DFT results

| formula | space group | case | theory | remark | result | experiment |
|---|---|---|---|---|---|---|
| PbSi3Ge4 | Amm2 | - | PET-OMat-S+D3(BJ) (machine-learned potential) | - | volume 23.6 Å³ per atom | - |
| RhPtCuAl3 | Pmmm | - | PET-OMAD-S (machine-learned potential) | without LO-TO splitting | highest zone-center phonon frequency 375 cm⁻¹ | - |
| WSn3S3Se5 | P3m1 | - | LDA | doubtful: it includes the strain energy of another functional's geometry | formation energy -0.32 eV per atom | - |
| niobium ditelluride | - | freestanding sheet | WC | doubtful | work function 4.66 eV | - |
| VSnTe4 | P3m1 | spins alternating (10-10) planes | LDA | - | net magnetic moment 0.00 μB per atom | - |
| MgGa2P2 | R-3m | - | PBE | without LO-TO splitting | highest zone-center phonon frequency 309 cm⁻¹ | - |
| PtNi3GeSi3 | Pm | -1.2% (010) biaxial strain | LDA | - | density of states within about 0.2 eV of the Fermi level 0.298 states/eV per atom | - |
| fergusonite YNbO4 | C2/c | +0.75% uniaxial strain along [001] | vdW-DF | doubtful: this method may have relaxed the cell to another structure than the given one | mean electron effective mass 2.70 electron masses | - |
| Ba2Mn3As2O2 | I4/mmm | fixed Ba2Zn3As2O2 cell | r2SCAN | - | theoretical band gap 0.00 eV | - |
| Ta4C3N | Pm-3m | - | PBE | - | shear modulus (Hill average) 205.9 GPa; Young's modulus (Hill average) 510.8 GPa; elastic constant C11 748.5 GPa; elastic constant C12 117.4 GPa; elastic constant C44 153.7 GPa; Poisson's ratio (Hill average) 0.240 | - |
| silica | Cc | -3.6% axial strain in the [010] direction | rev-vdW-DF2 | - | mean electron effective mass 0.52 electron masses | SiO2 (amorphous): electron mass = 0.5 m_e (film, tunnelling effective mass, thermally grown thin oxide, Fowler-Nordheim tunnelling) |
| LaTiAl4 | P6/mmm | +3% axial strain in the [11-20] direction | PET-MAD-S 1.6 (machine-learned potential) | - | lowest optical phonon at the zone centre (negative if imaginary) 104.9 cm⁻¹ | - |
| Ga4B3P7 | Cm | -1.5% uniaxial strain along [001] | PBEsol | - | theoretical band gap 0.65 eV | - |
| W2RuFe3 | Ama2 | +1% (010) biaxial strain | PBEsol | doubtful | longest distance from W to its first shell of neighbours 2.943 Å; strain normal to the (010) plane -0.721 % | - |
| Ti3Ir3GeSi2 | P-6 | - | MACE-MPA-0 (machine-learned potential) | - | shear modulus (Hill average) 89.98 GPa; Young's modulus (Hill average) 236.0 GPa; elastic constant C11 323.7 GPa; elastic constant C12 132.0 GPa; elastic constant C13 169.3 GPa; elastic constant C33 287.2 GPa | - |
| WSSe | R3m | -0.75% biaxial strain in the (0001) plane | PBE+D3(BJ) | - | lattice constant a 3.195 Å; lattice constant c 18.63 Å; density 8.918 g/cm³; mean distance to the nearest neighbour 2.448 Å; shortest distance from W to its first shell of neighbours 2.407 Å; longest distance from W to its first shell of neighbours 2.529 Å | - |